{"formula": "K2ReI2Cl4", "sg": "I4/mmm", "xc": "r²SCAN+rVV10 shifted to the HSE06 gap", "refractive index for 589 nm light polarised normal to the c axis": 1.99, "index of refraction along c at a wavelength of 589 nm": 2.21}
{"formula": "CaH2At2", "sg": "C2/m", "xc": "r²SCAN shifted to the HSE06 gap + SOC", "index of refraction at 589 nm for light polarized 10° from the c-axis": 1.98, "refractive index for 589 nm light polarised parallel to the b-axis": 2.06, "589 nm index of refraction with vibration direction approximately normal to (100)": 2.08}
{"formula": "NiSe2O5", "sg": "C2/c", "xc": "r²SCAN+U shifted to the HSE06 gap", "n(589 nm, E ⊥ ab)": 1.88, "refractive index for 589 nm light polarised parallel to the b-axis": 2.09, "refractive index n along [100] at λ = 589 nm": 2.14}
{"formula": "BaCuCmO2(BO3)", "sg": "P4bm", "xc": "r²SCAN shifted to the HSE06 gap", "refractive index for 589 nm light polarised normal to the c axis": 2.27, "index of refraction along c at a wavelength of 589 nm": 1.92}
{"formula": "Bi2S3", "sg": "C2/m", "xc": "r²SCAN shifted to the HSE06 gap + SOC", "principal refractive index at 589 nm (axis nearly normal to the ab plane)": 4.37, "refractive index for 589 nm light polarised parallel to the b-axis": 4.68, "refractive index n at 7° from [100] (λ = 589 nm)": 5.01}
{"formula": "Cu2InAlSe4", "sg": "I-42m", "xc": "r²SCAN shifted to the HSE06 gap", "refractive index for 589 nm light polarised normal to the c axis": 2.93, "index of refraction along c at a wavelength of 589 nm": 2.98}
{"formula": "Zn2La2O5", "sg": "Pnma", "xc": "r²SCAN shifted to the HSE06 gap", "refractive index n along [100] at λ = 589 nm": 2.04, "refractive index for 589 nm light polarised parallel to the b-axis": 2.08, "index of refraction along c at a wavelength of 589 nm": 2.05}
{"formula": "KAlTe2", "sg": "I4/mcm", "xc": "r²SCAN+rVV10 shifted to the HSE06 gap", "refractive index for 589 nm light polarised normal to the c axis": 2.53, "index of refraction along c at a wavelength of 589 nm": 2.79}